compound  space group  case  method  remark  ionization energy [eV]
distrontium silicide  Pnma  (110) surface plane, 8.6 Å thick  HSE06  doubtful  2.5